First-principles data

Crystal & Space group & System & Functional & Result & observed \\
\hline
Cd3HgZn2Te6 & Cm & +2% biaxial strain in the (100) plane & PET-MAD-S 1.6 (machine-learned potential) & lowest zone-centre optic mode frequency (negative when imaginary) 28.32 cm^-1 & - \\
MgCdZnS3 & P1 & - & MACE-MPA-0+D3(BJ) (machine-learned potential) & lowest zone-centre optic mode frequency (negative when imaginary) 51.13 cm^-1 & - \\
TaNiCu2 & P4mm & - & HISS & lowest zone-centre optic mode frequency (negative when imaginary) 123.1 cm^-1 & - \\
In2AlNSb2 & P3m1 & - & PET-MAD-S 1.6 (machine-learned potential) & lowest zone-centre optic mode frequency (negative when imaginary) 31.82 cm^-1 & - \\
CdAs2 & I4_122 & -2.4% uniaxial strain along [110] & r2SCAN meta-GGA & lowest zone-centre optic mode frequency (negative when imaginary) 50.91 cm^-1; isotropic average of the lattice thermal conductivity tensor at 300 K 3.691 W/m·K; lattice thermal conductivity perpendicular to the c axis at 300 K 2.831 W/m·K; lattice thermal conductivity parallel to c (300 K) 5.412 W/m·K; isotopically pure lattice thermal conductivity κ_pure at 300 K, averaged over x, y and z 3.718 W/m·K & - \\
HfCoNiSi3 & R3m & -0.5% biaxial strain in the (0001) plane & DFT (PBEsol) & lowest zone-centre optic mode frequency (negative when imaginary) 115.2 cm^-1 & - \\
Ir5Al4Ge & P4/mmm & +2% uniaxial strain along [110] & r2SCAN meta-GGA & lowest zone-centre optic mode frequency (negative when imaginary) 16.18 cm^-1 & - \\
Ca3Se2Te & P-3m1 & at 2 GPa & DFT (PBEsol) & lowest zone-centre optic mode frequency (negative when imaginary) 88.54 cm^-1; isotropic average of the lattice thermal conductivity tensor at 300 K 8.287 W/m·K; lattice thermal conductivity perpendicular to the c axis at 300 K 8.060 W/m·K; lattice thermal conductivity parallel to c (300 K) 8.741 W/m·K; isotopically pure lattice thermal conductivity κ_pure at 300 K, averaged over x, y and z 8.691 W/m·K & - \\
In2Ga3BP6 & Pmm2 & - & GFN1-xTB (tight binding) & lowest zone-centre optic mode frequency (negative when imaginary) 42.67 cm^-1 & - \\
ordered FrTlI1.5Br0.5 & Pm & -2% uniaxial strain along [001] & HSE06 hybrid DFT & lowest zone-centre optic mode frequency (negative when imaginary) 10.77 cm^-1 & - \\
Ni2CuAl & Pmmm & - & HSE06 hybrid DFT & lowest zone-centre optic mode frequency (negative when imaginary) 176.9 cm^-1 & - \\
wurtzite BP & P63mc & -2.4% uniaxial strain along [0001] & DFT (PBEsol) & lowest zone-centre optic mode frequency (negative when imaginary) 201.0 cm^-1; mean electronic dielectric constant ε∞ 9.247; n∞ (orientational average) 3.041; extraordinary minus ordinary refractive index 0.044 & unstrained BP (F-43m): electronic permittivity 7.8 (300 K), refractive index 3.251 (at 500 nm, 298 K) \\
RuAl5 & P-62m & - & MACE-MPA-0 (machine-learned potential) & lowest zone-centre optic mode frequency (negative when imaginary) 121.8 cm^-1 & - \\
Mg2Cd3SeTe4 & R3m & +2.4% biaxial strain in the (10-10) plane, other dimensions held & r2SCAN meta-GGA & lowest zone-centre optic mode frequency (negative when imaginary) 23.61 cm^-1 & - \\
gamma′-Ni3Al & - & +1.2% biaxial strain in the (110) plane & SOGGA & lowest zone-centre optic mode frequency (negative when imaginary) 211.9 cm^-1 & - \\
NaSrScF6 & P312 & - & DFT (PBEsol) & lowest zone-centre optic mode frequency (negative when imaginary) 72.47 cm^-1; mean electronic dielectric constant ε∞ 2.141; n∞ (orientational average) 1.463; extraordinary minus ordinary refractive index -0.009 & - \\